{"compound": "Ba₂BiO₆Ta", "space_group": "Pmm2, no. 25", "method": "DFT-PBE", "V/N [Å³ per atom]": 18.3}